DFT results

MACE-MPA-0 (machine-learned potential) gives Ca₂Ir₃Pb [R-3m] a B_0 of 115 GPa.